Simulation summary

Crystal & Symmetry & System & Theory & Remark & Formation energy [eV] \\
\hline
tetragonal TaRu2RhAl2 & No. 99 & neutral Rh-on-Ru antisite (site 2 of 4), 48-atom supercell, elemental reference states & r2SCAN+SOC & doubtful: it includes the strain energy of another functional's geometry & -0.31 \\
tetragonal CuInSn2 & No. 123 & neutral vacant Cu site, 32-atom supercell, elemental reference states & r2SCAN & - & -0.42 \\
hexagonal Ni5Ge3 & No. 193 & neutral vacant Ni site (8-fold site), nickel-rich, 32 atoms/cell & r2SCAN & - & 0.34 \\
tetragonal Sr2Ag4In3Al & No. 115 & neutral In-on-Ag antisite (site 1 of 3), 30-atom supercell, elemental reference states & SevenNet-0 (machine-learned potential) & - & -0.10 \\
K4Cu2AsSb & Amm2 & neutral As-on-Cu antisite, 32-atom cell, from the pure elements & SOGGA & doubtful: it includes the strain energy of another functional's geometry & 0.01 \\
HfSeHBr & - & neutral vacant Hf site in a sheet, 36-atom supercell, elemental reference states & r2SCAN+SOC & - & 7.84 \\
trigonal Ga6P3AsSb2 & No. 156 & neutral vacant Sb site (site 2 of 2), 36-atom supercell, elemental reference states & r2SCAN & doubtful & 2.21 \\
orthorhombic PbSn2Te3 & No. 71 & neutral vacant Pb site, 30-atom supercell, elemental reference states & rMS-RPBEl & doubtful: it includes the strain energy of another functional's geometry & 0.58 \\
trigonal Ge6SSe4Te & No. 156 & neutral S-on-Se antisite (site 2 of 4), 36-atom supercell, elemental reference states & r2SCAN & - & 0.01 \\
monoclinic ordered In2S1.5Se1.5 & No. 8 & neutral vacant In site (site 1 of 4), 30-atom supercell, elemental reference states & PBEsol & - & 3.32 \\
monoclinic TaW3S3Se5 & No. 6 & neutral Se-on-S antisite (site 1 of 3), 24-atom supercell, elemental reference states & r2SCAN-L & doubtful: it includes the strain energy of another functional's geometry & 0.55 \\
cubic Sc3SiC & No. 221 & neutral vacant C site, 35-atom supercell, elemental reference states & optB88-vdW & doubtful: it includes the strain energy of another functional's geometry & 2.72 \\
rhombohedral In3Ga5P6As2 & No. 160 & neutral vacant In site (site 1 of 3), 48-atom supercell, elemental reference states & PBEsol & - & 3.16 \\
monoclinic CsTiTe2 & No. 15 & neutral Te-on-Ti antisite, 32-atom supercell, elemental reference states & LDA & doubtful: it includes the strain energy of another functional's geometry & 1.64 \\
AuCu5Sn3Bi3 & P3m1 & neutral Sn vacancy (site 2 of 3), 36-atom cell, from the pure elements & HSE06 & doubtful: it includes the strain energy of another functional's geometry & 1.22 \\
cubic V6RuPd & No. 200 & neutral Pd-on-Ru antisite, 32-atom supercell, elemental reference states & r2SCAN+SOC & doubtful: it includes the strain energy of another functional's geometry & 0.58 \\